* rhombohedral Zr₅AlSiC₃ [R3m, #160]: vdW-DF-C09 mean density of states in a window of roughly ±0.2 eV centred on EF 0.326 states/eV per atom